DFT results

r2SCAN gives Hf on Si's site in zinc-blende GeSi (space group F-43m) (ordered model, neutral) an on-site IFC of Hf (isotropic) of 13.2 eV/Å².

HSE06 gives the Hf_C defect in 4H-silicon carbide (4H polytype, C(h) site, neutral, Hf relaxed off-site into an interstitial-vacancy-like configuration) (remark: from a small supercell, whose images affect the defect strongly) an on-site force constant of Hf along the softest direction of 15.5 eV/Å², an on-site IFC of Hf (intermediate axis) of 38.7 eV/Å² and an on-site spring constant k_max of hafnium in the direction of greatest stiffness of 38.7 eV/Å².

r2SCAN predicts that monoclinic hafnium oxide (space group P21/c, no. 14) has an on-site force constant of Hf along the softest direction of 23.6 eV/Å², an on-site IFC of Hf (intermediate axis) of 24.7 eV/Å² and an on-site spring constant k_max of hafnium in the direction of greatest stiffness of 25.1 eV/Å².

r2SCAN predicts that the Hf_B defect in cubic boron arsenide (q = +1, Hf displaced from the lattice site after relaxation) has an on-site force constant of Hf along the softest direction of 6.2 eV/Å², an on-site IFC of Hf (intermediate axis) of 27.0 eV/Å² and an on-site spring constant k_max of hafnium in the direction of greatest stiffness of 27.0 eV/Å².

PBEsol gives the Hf_Be defect in bromellite (beryllium oxide) (defect charge of +2) (remark: rough, as a distortion around the defect is nearly unstable) an on-site force constant of Hf along the softest direction of 32.0 eV/Å², an on-site IFC of Hf (intermediate axis) of 42.4 eV/Å² and an on-site spring constant k_max of hafnium in the direction of greatest stiffness of 42.4 eV/Å².